Computed values

PBEsol on HSE06 geometries run on hexagonal gallium(III) nitride, zinc–cadmium defect pair (Zn_Ga–Cd_Ga), charge -1, spin 1/2, about C1 symmetry, nucleus: Ga with 4 N at 1.92 to 1.96 Å, 3.54 Å from the atom with the most spin (remark: the isotropic part lacks core polarization) finished: ⁶⁹Ga isotropic hyperfine coupling = -22.5 MHz, dipolar hyperfine coupling T(⁶⁹Ga) (A∥ = A_iso + 2T) = 0.64 MHz